PET-OMat-S+D3(BJ) (machine-learned potential) run on Sc2InN3 (I4/mmm, #139) finished: compression modulus = 189 GPa
HSE06 run on ScMnGe (P31m, #157), neutral scandium antisite on the manganese site (Sc_Mn), 27 atoms per supercell finished: electronic density of states near the Fermi level (within about 0.4 eV) = 0.347 states/eV per atom, spin polarization near EF = -63.00 %, total magnetic moment per cell = 29.35 Bohr magnetons, largest local spin magnetic moment μ_spin = 4.097 Bohr magnetons
WC run on (100) KNa4I5 surface (Immm, #71), t_film = 9.2 Å (remark: doubtful: it includes the strain energy of another functional's geometry) finished: surface energy = 0.20 J m⁻²
Stillinger-Weber (force field) run on Cd4Zn6SeS3Te6 (Cm, #8) finished: polycrystalline shear wave velocity = 2.207 km s⁻¹, θD from elastic constants = 244.6 K
r2SCAN+SOC run on CoPtNi2Si5 (P3m1, #156), silicon-site zinc (Zn_Si) (site 5 of 5), substituted fraction x = 1/20 finished: electronic density of states near the Fermi level (within about 0.4 eV) = 0.362 states/eV per atom
HSE06 run on Tl2PdFBr3 (Amm2), I substituting for Br (site 1 of 2), 1 in 12 (remark: doubtful: it includes the strain energy of another functional's geometry) finished: substitutional energy = 0.35 eV
PBEsol run on Ag2Cr2SnS6 (C2/m, #12) finished: atomic volume = 21.6 Å³ per atom
r2SCAN run on Pd8In2Bi (P4/mmm, #123), neutral bismuth antisite on the palladium site (Bi_Pd) (site 1 of 3), relative to the pure elements, supercell of 33 atoms finished: defect formation energy = 1.01 eV
HSE06 run on VPd3 (Pm-3m) finished: electronic density of states near the Fermi level (within about 0.4 eV) = 0.778 states/eV per atom, spin polarization near EF = 32.60 %, largest local spin magnetic moment μ_spin = 2.196 Bohr magnetons
HSE06 run on (010) Ti2NbC surface (C2/m, #12), t_film = 10.6 Å finished: workfunction = 3.21 eV
PBEsol run on (100) Th2NBiO surface (I-4m2, #119), t_film = 6.1 Å finished: workfunction = 2.63 eV
r2SCAN run on (10-10) ZrCuAl surface (P-62m, #189), t_film = 11.3 Å finished: surface energy = 2.18 J m⁻²
rVV10 run on SnSe2 (R-3m), sheet, 2 layers finished: ionization potential = 6.11 eV
SG4 run on (10-10) Sr2Ni3 surface (P-3m1, #164), t_film = 14.0 Å (remark: doubtful: it includes the strain energy of another functional's geometry) finished: surface energy = 1.21 J m⁻²
HSE06+D3(BJ) run on Mo3ReS6Te2 (Pmm2, #25), neutral sulfur-site vacancy (V_S) (site 3 of 3), relative to the pure elements, supercell of 24 atoms (remark: doubtful: it includes the strain energy of another functional's geometry) finished: defect formation energy = 4.04 eV
PET-OMAD-S (machine-learned potential) run on SrAlSi2 (P-3m1, #164), neutral hydrogen interstitial (H_i), relative to the pure elements, supercell of 32 atoms finished: defect formation energy = -0.01 eV